Computed values

According to PET-MAD, by classical dynamics, orthorhombic BaCaH₄ (barium calcium hydride) (Pmc2₁, #26) (element: H, temperature: 600, vacancies: 2) has an Arrhenius barrier E_act for H diffusion at a vacancy fraction of 2% on H sites, by MD with a universal ML force field of 0.81 eV.